Computed values

* O_i near the Al2O3/GaN(0001) interface, 0.2 Å into the amorphous Al2O3 from interface 2, the N face, (000-1), of GaN against Al2O3, bonded to 3 Al at charge 0, bonded to 4 Al at charge -2: HSE06 (remark: one site in one model; the defect moves or rebonds away from this site) total spin magnetisation in charge state 0 0.00 μB, O–Al bond length, the shortest bond of the O atom, in charge state 0 1.762 Å, IAO charge of the O atom, charge state 0 -0.89 e
* aqueous cleavage of the Si-Si bond of SiH(OH)-Si on an edge of a ten-atom silicon cage capped with H, as on a (100) face (a cluster model of silicon), by water (helped by NH3), plus 3 explicit H2O, etchant conc. 1 M, proceeding associatively on a path other than the lowest found: ωB97M-V/C-PCM//B3LYP-D4 (remark: this method missed its lab check; the vibrations don't confirm a saddle) maximum Gibbs energy rise from the reactants or any minimum to a later transition state at 25 °C 61.0 kJ/mol
* Mo at the Σ9 (114)[1-10] symmetric tilt grain boundary in bcc W, substituting for W, 1.17 solute atoms per nm²: r²SCAN d_min(Mo-W) 2.66 Å, Bader charge of the Mo solute 0.42 e, additional expansion perpendicular to the boundary plane vs. the clean boundary 0.00 Å
* β-Si3N4(0001) with 6.0 F per nm² and 6.0 NH per nm², one impact of a neutral 25 eV Ar atom, normal-incidence trajectory, lateral offset 0.15 Å from H (0.7 Å above top) and 0.52 Å from N (0.2 Å below top), T = 0 K: PBEsol molecular dynamics (remark: not checked against measurements; one trajectory, not a mean) largest depth attained by Ar along the inward normal from the uppermost host atom (negative above it) 0.23 Å, peak recoil energy among slab atoms 4.89 eV